Simulation summary

crystal  symmetry  system  functional  result  measured
NaMo2O4  P-1, no. 2  -  r2SCAN+U  largest atomic magnetic moment 1.76 μB; net magnetization 0.00 T; ferromagnetic stabilization energy relative to the lowest competing magnetic order -48 meV per magnetic atom  -
MoSi2  Pnma  (100) surface  r2SCAN  WF 5.01 eV  MoSi2 (I4/mmm): work function = 4.73 eV
In3Te  R-3m, no. 166  -  r2SCAN+rVV10  magnetic moment per atom 0.00 μB/atom  -
Be2GeO4  R-3  -  r2SCAN, at 300 K with vibrations  r2SCAN volume at 300 K including vibrational effects 9.54 Å^3/atom  -
LiBeSb  P6_3mc, no. 186  -  HSE06  m*_DOS,e (HSE06) 1.39 m_0; HSE06 conduction-band complexity factor 8; HSE06 electron effective mass along the lightest direction 0.25 m_0; HSE06 conduction-band effective mass in the heavy-mass direction 1.44 m_0; minimum vertical separation between the two lowest conduction bands near the CBM (HSE06) 0.63 eV; assured Nv*K* for electrons (HSE06) 8  -
YIr3B  Pm-3m  -  r2SCAN+rVV10, with independent particles  imaginary refractive index k of the film at 365 nm 2.65; film RI at 365 nm 2.83  -
InTe3  Im-3m  (310) surface  r2SCAN+rVV10  surface energy σ 0.36 J/m2  -
BaGe2Te5  R32, no. 155  -  r2SCAN+rVV10  magnetic moment per atom 0.00 μB/atom  -